Computed values

6R-CaSi2 (R-3m), Al substituting for Si (site 1 of 2), 1 in 16 / r2SCAN meta-GGA / energy of substitution: 0.26 eV
NaCl-type cadmium(II) selenide, (001) facet, thickness t = 8.6 Å / PBEsol+D3(BJ) / calculated energy band gap: 0.00 eV; vs observed: bulk CdSe (phase not stated): band gap = 1.8 eV (300 K, direct; wurtzite or zinc blende not distinguished)
ε-Sn2Au, neutral tin-on-gold antisite, 24-atom supercell, Sn-rich conditions / PW91 (remark: doubtful: it includes the strain energy of another functional's geometry) / formation energy E_f: 1.26 eV
Rb2S (Pnma), (010) surface, 7.6 Å film / SCAN / CBM depth below vacuum: 1.09 eV
Ba2CaZr3O9 (barium calcium zirconium oxide) (No. 38) / SevenNet-l3i5 (machine-learned potential) / max. Γ phonon freq. (computed cell): 760.4 1/cm
AlIn4P3Sb2 (No. 160), (11-20) facet, thickness t = 6.4 Å / DFT-LDA (remark: doubtful: it includes the strain energy of another functional's geometry) / γ_surf: 0.69 J/m2
D019 SnTi3 (No. 194), (0001) facet, thickness t = 4.7 Å / DFT (PBEsol) / γ_surf: 1.70 J/m2
TiNbRu2 (Fm-3m), (110) surface, 6.6 Å film / DFT (PBE) / electron work function: 4.50 eV
Pd3PtGe2Si2 (Pm) / PET-OMat-S (machine-learned potential) / bulk modulus: 139 GPa
Nb2CN (Pmm2) / DFT (PBE) / cell length a: 2.868 Å / unit cell dimension b: 3.014 Å / c-axis lattice parameter: 5.203 Å
NbW2MoS8 (niobium tungsten molybdenum sulfide) (No. 25), neutral oxygen at an interstitial site, 24-atom simulation cell, with respect to the elemental phases / PBE+D3(BJ) / formation energy E_f: 0.90 eV
RbAsF6 (R-3), (11-20) surface, 7.8 Å film / RPBE / calculated energy band gap: 5.27 eV
FeB-type titanium monosilicide (No. 62), (100) facet, thickness t = 9.8 Å / vdW-DF-C09 / electron work function: 2.86 eV
Mg2CdZn2Te5 (magnesium cadmium zinc telluride) (No. 44), (010) facet, thickness t = 8.9 Å / HSE06 hybrid DFT / calculated energy band gap: 2.73 eV
ordered Ba0.5Sr0.5O (No. 12), neutral strontium-on-barium antisite, 36-atom supercell under -3.6% (11-20) biaxial strain ({110} of the parent cubic lattice), pure-element chemical potentials / SevenNet-l3i5 (machine-learned potential) / formation energy E_f: -0.67 eV
SnSi5Ge3C3 (No. 6) / DFT (PBE) (remark: doubtful: it includes the strain energy of another functional's geometry) / excess enthalpy over a mechanical mixture of Pm SnSi5Ge6 and Pm SnSi5C6: 273.3 meV atom⁻¹